| compound | space group | method | bulk modulus [GPa] |
|---|---|---|---|
| tetragonal Sr₂LaNi | P4mm, #99 | PET-OMat-S (machine-learned potential) | 24 |